First-principles data

| formula | space group | method | result |
|---|---|---|---|
| WC-type MoP | - | LDA (VWN) | density of states within about 0.2 eV of the Fermi level 0.387 states/eV per atom; mean Fermi velocity 6.262 10⁵ m/s |
| MoVC | P3m1 | DFT (PBEsol) | density of states within about 0.2 eV of the Fermi level 0.473 states/eV per atom; mean Fermi velocity 4.713 10⁵ m/s; shear modulus (Hill average) 156.0 GPa; Young's modulus (Hill average) 390.4 GPa; elastic constant C11 516.2 GPa; elastic constant C12 120.1 GPa |
| rock-salt CdTe | Fm-3m | DFT (PBEsol) | density of states within about 0.2 eV of the Fermi level 0.435 states/eV per atom; mean Fermi velocity 5.902 10⁵ m/s; energy relative to the zinc blende structure 122.4 meV/atom |
| TaNbC | P3m1 | rVV10 | density of states within about 0.2 eV of the Fermi level 0.281 states/eV per atom; mean Fermi velocity 3.524 10⁵ m/s |